First-principles data

Formula & Space group & Case & Method & Remark & Result \\
\hline
orthorhombic HfP$_{2}$S$_{6}$ & Fdd2, No. 43 & tin incorporated on the phosphorus sublattice (Sn$_{P}$), substituted fraction x = 1/8 & PET-MAD-S 1.6 (machine-learned potential) & - & substitution energy 1.10 eV \\
Ti2GaC MAX phase & P63/mmc & Ru substituting for Ti, 1 in 16 & r2SCAN meta-GGA & - & substitution energy 1.64 eV \\
terbium iridium silicide (TbIr2Si2) & I4/mmm, tetragonal & (100) face, slab thickness = 8.1 Å & HSE06 hybrid DFT & - & workfunction 4.36 eV \\
KRb3Ge2I8 & Amm2 & - & PET-MAD-S 1.6+D3(BJ) (machine-learned potential) & - & largest normal-mode wavenumber at the simulation cell's Brillouin-zone center 152.6 cm⁻¹ \\
tetragonal strontium thioaluminate & I422, No. 97 & - & HSE06 hybrid DFT & - & direction-averaged hole mass m$_{h}$ (harmonic mean) 1.304 m_0; G$_{VRH}$ 23.49 GPa; E$_{Hill}$ 58.27 GPa; stiffness matrix element C11 55.53 GPa; stiffness matrix element C12 22.51 GPa; stiffness matrix element C13 17.83 GPa \\
tetrataenite (NiFe) & - & tungsten incorporated on the iron sublattice (W$_{Fe}$), substituted fraction x = 1/16 & r²SCAN+rVV10 & - & N(E) within ~0.4 eV of E$_{F}$ 0.592 states/eV per atom; degree of spin polarisation around E$_{F}$ -44.49 %; total spin moment per cell 51.2 μB; largest atomic spin magnetic moment 3.036 μB \\
SrRh2SiGe & P4/nmm & (110) surface, 4.2 Å film & optB86b-vdW & doubtful & N(E) within ~0.2 eV of E$_{F}$ 0.583 states/eV per atom \\
hexagonal Cr$_{4}$AuGaC$_{2}$ & P$\bar{6}$m2, No. 187 & - & r²SCAN+rVV10 & doubtful: the cells may be in different spin or electronic states, so their differences needn't come from the stated change & N(E) within ~0.4 eV of E$_{F}$ 0.918 states/eV per atom \\
monoclinic Si$_{4}$C$_{3}$Sn & Cm, No. 8 & - & GFN1-xTB (tight binding) & - & N(E) within ~0.4 eV of E$_{F}$ 0.121 states/eV per atom \\
triclinic Ga$_{2}$Al$_{2}$NP$_{3}$ & P1, No. 1 & - & HSE06 hybrid DFT & - & calculated largest eigenvalue gap in the neighborhood of the Fermi level 1.074 eV; calculated HOMO-LUMO gap 1.074 eV \\
Li3NbO4 & I-43m & Pb substituting for Li, 1 in 12 & HSE06 hybrid DFT & - & calculated largest eigenvalue gap in the neighborhood of the Fermi level 2.821 eV; calculated HOMO-LUMO gap 0.966 eV; total spin moment per cell 1 μB; largest atomic spin magnetic moment 0.502 μB \\
hexagonal Mo$_{2}$Ru$_{3}$Ni & P$\bar{6}$m2, No. 187 & - & MACE-MPA-0 (machine-learned potential) & - & formation energy 0.08 eV per atom \\
trigonal BaSrPt$_{2}$Ga$_{2}$ & P$\bar{3}$m1, No. 164 & lanthanum incorporated on the barium sublattice (La$_{Ba}$), substituted fraction x = 1/4 & GGA-PBEsol & - & N(E) within ~0.4 eV of E$_{F}$ 0.647 states/eV per atom \\
cubic dimanganese arsenide (110) surface & F$\bar{4}$3m, No. 216 & d$_{slab}$ = 3.9 Å & HSE06 hybrid DFT & - & magnetization M 2.89 μB per atom \\
tetragonal SrMg$_{5}$Y$_{4}$ & P4/mmm, No. 123 & neutral magnesium vacancy defect (v$_{Mg}$) (site 1 of 3), 40-atom supercell & r2SCAN meta-GGA & - & N(E) within ~0.4 eV of E$_{F}$ 0.967 states/eV per atom \\
cubic MgCuP (110) surface & F$\bar{4}$3m, No. 216 & d$_{slab}$ = 4.1 Å & DFT-LDA & - & calculated E$_{gap}$ 0.34 eV \\